Simulation summary

L12 Fe3Ga (Pm-3m, #221) / PBEsol / N(E) within ~0.2 eV of E_F: 0.562 states/eV per atom / average band velocity magnitude at E_F: 2.608 10⁵ m/s / degree of spin polarisation around E_F: -0.78 % / largest on-site spin moment: 2.342 μ_B [observed: Fe3Ga (Fm-3m): ordered moment = 1.5 μB (for Fe, 298 K, site A)]
KPdS6Br (P312, #149) / PBEsol / N(E) within ~0.2 eV of E_F: 0.730 states/eV per atom
Nb3In (Pm-3n, #223), at 6 gigapascals / HSE06 (remark: doubtful: differences from other cells or methods may come from unequal k-meshes, smearings or other settings) / N(E) within ~0.2 eV of E_F: 1.205 states/eV per atom
BaPdInZn2 (I4mm, #107), cell parameters taken from BaPdInSn2 / r2SCAN+SOC / N(E) within ~0.2 eV of E_F: 0.645 states/eV per atom
Mg4AuAg2 (R-3m, #166) / HSE06 / N(E) within ~0.2 eV of E_F: 0.242 states/eV per atom
CoPdNi4 (Cmmm, #65) / r2SCAN+rVV10 / N(E) within ~0.2 eV of E_F: 1.053 states/eV per atom / degree of spin polarisation around E_F: -71.36 % / largest on-site spin moment: 2.107 μ_B
NbP (Pnma, #62), cell parameters taken from WP / LDA / N(E) within ~0.2 eV of E_F: 0.341 states/eV per atom
Bi3FeO (Pm-3m, #221) / PBEsol+SOC (remark: not the ground state) / N(E) within ~0.2 eV of E_F: 1.437 states/eV per atom / largest on-site spin moment: 3.085 μ_B / largest single-atom μ_orb (magnitude): 0.247 μ_B
D022 TaAl3 (I4/mmm), +0.75% shear strain between [100] and [001] / r2SCAN / N(E) within ~0.2 eV of E_F: 0.150 states/eV per atom / average band velocity magnitude at E_F: 3.375 10⁵ m/s / E_strained − E_unstrained: 0.321 meV per atom / stress in shear: 0.876 GPa
PdAg3 (P63/mmc) / PBEsol+SOC / N(E) within ~0.2 eV of E_F: 0.291 states/eV per atom
MnP-type NiSi (Pnma, #62), under uniaxial strain of +1% in the [100] direction / HSE06 / N(E) within ~0.2 eV of E_F: 0.214 states/eV per atom / E_strained − E_unstrained: 0.643 meV per atom / σ (uniaxial, tension positive): 1.204 GPa
Fe2Co (I4/mmm, #139), at 8 gigapascals / HSE06 / N(E) within ~0.2 eV of E_F: 0.254 states/eV per atom / degree of spin polarisation around E_F: -12.00 % / largest on-site spin moment: 3.147 μ_B